DFT (r2SCAN) gives a (100) slab of orthorhombic CaPtAl [Pnma, No. 62] (slab thickness = 3.5 Å) a γ$_{surf}$ of 1.22 J/m2. DFT (PBEsol) gives a slab model of the (100) surface of Hf$_{5}$In$_{2}$ (thickness ≈ 13 Å, indexed as {211} in the underlying cubic cell, Nb substituted for the outermost Hf) a mean nearest-neighbour (NN) spacing of 2.917 angstrom, a vertical distance between the top and bottom atoms of 10.31 angstrom and a first-neighbor distance from a substitutional site to the film's host atoms of 2.764 angstrom. LAK gives a neutral La-on-Tl antisite (site 1 of 2) in monoclinic LaYTl$_{2}$S$_{4}$ [P2/m, No. 10] (supercell size: 32 atoms) (remark: doubtful) a M$_{tot}$ per cell of 2 μB. HSE06+D3 gives an ultrathin sheet of rhombohedral SnS$_{2}$ [R$\bar{3}$m, No. 166] (1 ML) an effective mass of electrons of 0.36 mₑ. SOGGA predicts that a Pt-for-Rh substitution in trigonal BaRhSbO$_{6}$ [P312, No. 149] (1/6 substitution) has a M$_{tot}$ per cell of 11 μB and a largest atomic spin magnetic moment of 1.076 μB. hybrid DFT (HSE06) gives cubic ScRuGa$_{3}$ [Pm$\bar{3}$m, No. 221] an electronic density of states near the Fermi level (within about 0.4 eV) of 0.275 states/eV per atom. r²SCAN+SOC predicts that Mo substituting for Nb in NbVO5 [Pmn21] (25% Mo) has a M$_{tot}$ per cell of 0.987 μB, a largest atomic spin magnetic moment of 0.902 μB and a largest absolute orbital contribution to an atom's magnetic moment of 0.007 μB. DFT (r2SCAN) gives Sb substituting for Ge in Li2MgGeS4 [I-4] (1 in 5) a calculated largest gap near E$_{F}$ of 1.709 eV and a calculated E$_{LUMO}$ − E$_{HOMO}$ of 0.577 eV. DFT (PBEsol) gives a (110) slab of cubic TaMnFeSn [F$\bar{4}$3m, No. 216] (slab thickness = 10.7 Å) (remark: doubtful) a work function φ of 4.64 eV. DFT (r2SCAN) predicts that a slab model of the (11$\bar{2}$0) surface of HgZn$_{2}$S$_{3}$ (roughly 8 angstroms thick, using the ordered phase's crystallographic axes, outermost sulfur atoms replaced by tellurium) has a CBM depth below vacuum of 3.76 eV. hybrid DFT (HSE06) gives a neutral Nb vacancy in rhombohedral Nb$_{3}$N$_{2}$ [R$\bar{3}$c, No. 167] (supercell size: 40 atoms) an electronic density of states near the Fermi level (within about 0.4 eV) of 0.286 states/eV per atom. hybrid DFT (HSE06) predicts that Ni15PdPt16 [I4/mmm] (remark: doubtful: the run may have ended in a false, metastable or unconverged electronic or spin state) has an electronic density of states near the Fermi level (within about 0.4 eV) of 0.353 states/eV per atom, a spin polarization ratio near the Fermi energy of -33.46 % and a largest atomic spin magnetic moment of 1.386 μB.